crystal	system	theory	remark	quadrupole coupling C_Q of ¹¹⁵In [MHz]	field-gradient asymmetry η
low-density amorphous InGaZnO4 (4.75 g/cm³)	In atom (bonded to 5 O at 2.09 to 2.29 Å), sample 8, generated by quenching, no defect introduced	r2SCAN	such values missed their lab check, which had only other elements; a learned potential made the glass	278	0.45